{"compound": "Zr-Rh-Cu compound Zr₅Rh₄Cu", "space_group": "P4/mmm", "system": "(110) face, slab thickness = 4.6 Å", "method": "AM05", "density of states N(E) averaged over approximately E_F ± 0.2 eV [states/eV per atom]": 0.868}
{"compound": "fcc NpH₂ (111) surface", "system": "slab thickness = 14.8 Å", "method": "DFT (PBEsol)", "remark": "not the ground state", "density of states N(E) averaged over approximately E_F ± 0.2 eV [states/eV per atom]": 1.505, "near-E_F spin polarization [%]": 80.95, "highest spin moment of any atom [μ_B]": 3.031}
{"compound": "LaBr₂ (lanthanum bromide)", "space_group": "R3m", "system": "2D slab, 1 monolayer", "method": "rev-vdW-DF2", "density of states N(E) averaged over approximately E_F ± 0.2 eV [states/eV per atom]": 1.517}
{"compound": "Ba₂N (barium nitride)", "space_group": "R3̄m", "system": "(112̄0) face, slab thickness = 5.9 Å", "method": "r2SCAN meta-GGA", "density of states N(E) averaged over approximately E_F ± 0.2 eV [states/eV per atom]": 0.593}
{"compound": "Zr-Ru-Ni-Ga compound Zr₃Ru₂NiGa₃", "space_group": "P6̄2m", "system": "(101̄0) face, slab thickness = 6.1 Å", "method": "optPBE-vdW", "density of states N(E) averaged over approximately E_F ± 0.2 eV [states/eV per atom]": 0.644}
{"compound": "ordered InP₀.₅Sb₀.₅ (001) surface", "space_group": "P2₁/m", "system": "slab thickness = 10.8 Å", "method": "DFT (PBEsol)", "density of states N(E) averaged over approximately E_F ± 0.2 eV [states/eV per atom]": 0.415}
{"compound": "Co-Cu compound Co₃Cu", "system": "thin film exposing the (112̄0) face, approx. thickness: 7 Å, orientation: {110} (parent cubic basis), substitution: Pt for outermost Cu", "method": "DFT (PBEsol)", "density of states N(E) averaged over approximately E_F ± 0.2 eV [states/eV per atom]": 1.032, "near-E_F spin polarization [%]": -71.59, "highest spin moment of any atom [μ_B]": 1.891}
{"compound": "Fe2PdNi", "space_group": "I4/mmm", "system": "(100) surface, 3.6 Å film", "method": "r2SCAN meta-GGA", "density of states N(E) averaged over approximately E_F ± 0.2 eV [states/eV per atom]": 0.738, "near-E_F spin polarization [%]": -59.58, "highest spin moment of any atom [μ_B]": 3.300}